- ordered Mg0.125Zn0.875Se [F-43m], Mn_{Mg}, an ordered alloy: DFT-HSE06 distance from the Mn atom to its nearest neighbour, Se (charge 0) 2.51 Å, displacement of the Mn atom from the lattice site (charge 0) 0.01 Å